Formula; Symmetry; System; Theory; Single-axis r.m.s. atomic displacement √⟨u²⟩ of O at T = 0 K (r2SCAN meta-GGA) [angstrom]; Single-axis r.m.s. atomic displacement √⟨u²⟩ of O at T = 298 K (r2SCAN meta-GGA) [angstrom]
monoclinic Gd2MgPtO6; P21/c, No. 14; element: O; harmonic phonons (r²SCAN, with PBEsol's Born charges); 0.0545; 0.078